formula & space group & system & method & remark & total-energy difference E − E_Imma [meV atom⁻¹] \\
\hline
cubic perovskite BaPbO3 & - & - & MACE-MPA-0 (machine-learned potential) & - & 21.75 \\
fluorite-type SiO2 & Fm-3m & - & non-SCC DFTB (tight binding) & - & 1586 \\
rhombohedral LaAlO3 & - & - & GGA-PBEsol & - & 0.04 \\
WMo & Imma & started as C2/m & PET-MAD-S 1.6 (machine-learned potential) & - & 0.00 \\
Cd2SnO4 & Fd-3m & - & r2SCAN+rVV10 & doubtful: it includes the strain energy of another functional's geometry & 99.04 \\
LaTiNO2 & I2_12_12_1, no. 24 & - & GGA-PBE & doubtful: it includes the strain energy of another functional's geometry & -54.05 \\
MgGa2O4 & R3m, no. 160 & - & PW91 & doubtful: it includes the strain energy of another functional's geometry & 21.38 \\
cubic SrZrO3 & Pm-3m, no. 221 & - & DFT-LDA & doubtful: it includes the strain energy of another functional's geometry & 63.90 \\
ilmenite CdTiO3 & R-3, no. 148 & - & r²SCAN & doubtful: it includes the strain energy of another functional's geometry & -36.91 \\
sellaite (MgF2) & - & - & PET-MAD-S 1.6 (machine-learned potential) & - & -162.1 \\
YAlSe3 & R-3c, no. 167 & - & revTPSS & doubtful: it includes the strain energy of another functional's geometry & 12.28 \\
SrRuO3 & Cmcm, no. 63 & - & SevenNet-l3i5 (machine-learned potential) & - & 20.72 \\